DFT results

Q: What does DFT-LDA give for Sc2AlBN4 in Pm (remark: doubtful: the gap is so narrow that the bands may be inverted)?
A: The hole mass (harmonic mean over directions) is 2.061 m_e.

Task: estimate the GGA-PBE result for Ge2MgN4Pb in Cm.
Answer: lattice constant a 9.292 Å, lattice constant b 5.674 Å, lattice constant c 5.262 Å, density 6.247 g/cm³, mean distance to the nearest neighbour 1.945 Å and β of the conventional cell 124.0 °